Calculated properties

Task: estimate the r2SCAN+rVV10 result for barium copper telluride (BaCu2Te2) [Pnma, no. 62] (at 300 kelvin).
Answer: cubic anharmonicity of the forces at classical thermal amplitudes as a percentage of the harmonic term 25, percent of heat-carrying phonon scattering due to four-phonon processes 32 and coherence contribution to lattice thermal conductivity in percent 39

Task: estimate the DFT-r2SCAN result for barium calcium ruthenium oxide (Ba3CaRu2O9) [P-3m1, no. 164] (at 600 kelvin).
Answer: cubic anharmonicity of the forces at classical thermal amplitudes as a percentage of the harmonic term 21, percent of heat-carrying phonon scattering due to four-phonon processes 14 and coherence contribution to lattice thermal conductivity in percent 22

Q: What does r2SCAN+U give for hexagonal indium manganite [P63cm, no. 185] (at 600 kelvin)?
A: The cubic anharmonicity of the forces at classical thermal amplitudes as a percentage of the harmonic term is 23, the percent of heat-carrying phonon scattering due to four-phonon processes is 17 and the coherence contribution to lattice thermal conductivity in percent is 29.

Task: estimate the DFT-r2SCAN result for orthorhombic MnCoSi [Pnma] (at 600 K).
Answer: cubic anharmonicity of the forces at classical thermal amplitudes as a percentage of the harmonic term 22, percent of heat-carrying phonon scattering due to four-phonon processes 8 and coherence contribution to lattice thermal conductivity in percent 4

Task: estimate the r2SCAN+rVV10 result for monoclinic niobium ditelluride (at 600 kelvin).
Answer: cubic anharmonicity of the forces at classical thermal amplitudes as a percentage of the harmonic term 23, percent of heat-carrying phonon scattering due to four-phonon processes 10 and coherence contribution to lattice thermal conductivity in percent 4

Task: estimate the r2SCAN+U result for BiNi2BP2O10 [P21/m, no. 11] (at 600 kelvin).
Answer: cubic anharmonicity of the forces at classical thermal amplitudes as a percentage of the harmonic term 18, percent of heat-carrying phonon scattering due to four-phonon processes 13 and coherence contribution to lattice thermal conductivity in percent 32

Q: What does DFT-r2SCAN give for ferroelectric barium aluminate (at 300 kelvin)?
A: The cubic anharmonicity of the forces at classical thermal amplitudes as a percentage of the harmonic term is 15, the percent of heat-carrying phonon scattering due to four-phonon processes is 17 and the coherence contribution to lattice thermal conductivity in percent is 67.

Task: estimate the DFT-r2SCAN result for wurtz-kesterite copper zinc silicon sulfide (at 600 kelvin).
Answer: cubic anharmonicity of the forces at classical thermal amplitudes as a percentage of the harmonic term 28, percent of heat-carrying phonon scattering due to four-phonon processes 22 and coherence contribution to lattice thermal conductivity in percent 8

Q: What does DFT-r2SCAN give for MgBe2S3 [Cc] (at 300 K)?
A: The cubic anharmonicity of the forces at classical thermal amplitudes as a percentage of the harmonic term is 17, the percent of heat-carrying phonon scattering due to four-phonon processes is 4 and the coherence contribution to lattice thermal conductivity in percent is 1.

Q: What does DFT-r2SCAN give for ScAlCO [P63mc] (at 300 K)?
A: The cubic anharmonicity of the forces at classical thermal amplitudes as a percentage of the harmonic term is 14, the percent of heat-carrying phonon scattering due to four-phonon processes is 3 and the coherence contribution to lattice thermal conductivity in percent is 1.

Task: estimate the r2SCAN+rVV10 result for PdTe2O5 [C2/c, no. 15] (at 300 kelvin).
Answer: cubic anharmonicity of the forces at classical thermal amplitudes as a percentage of the harmonic term 16, percent of heat-carrying phonon scattering due to four-phonon processes 7 and coherence contribution to lattice thermal conductivity in percent 10

Task: estimate the DFT-r2SCAN result for Gd3SbO7 [Cmcm, no. 63] (at 300 kelvin).
Answer: cubic anharmonicity of the forces at classical thermal amplitudes as a percentage of the harmonic term 14, percent of heat-carrying phonon scattering due to four-phonon processes 23 and coherence contribution to lattice thermal conductivity in percent 26

Q: What does r2SCAN+U give for MgFeGaO4 [Imma] (at 600 K)?
A: The cubic anharmonicity of the forces at classical thermal amplitudes as a percentage of the harmonic term is 21, the percent of heat-carrying phonon scattering due to four-phonon processes is 8 and the coherence contribution to lattice thermal conductivity in percent is 8.

Task: estimate the DFT-r2SCAN result for MgO [Fm-3m] (at 300 K).
Answer: cubic anharmonicity of the forces at classical thermal amplitudes as a percentage of the harmonic term 12, percent of heat-carrying phonon scattering due to four-phonon processes 10 and coherence contribution to lattice thermal conductivity in percent 0.00

Task: estimate the DFT-r2SCAN result for SmRhO3 [Pnma] (at 600 K).
Answer: cubic anharmonicity of the forces at classical thermal amplitudes as a percentage of the harmonic term 22, percent of heat-carrying phonon scattering due to four-phonon processes 16 and coherence contribution to lattice thermal conductivity in percent 13

Task: estimate the r2SCAN+U+rVV10 result for CdI2-type TiCl2 [P-3m1] (at 300 K).
Answer: cubic anharmonicity of the forces at classical thermal amplitudes as a percentage of the harmonic term 23, percent of heat-carrying phonon scattering due to four-phonon processes 10 and coherence contribution to lattice thermal conductivity in percent 1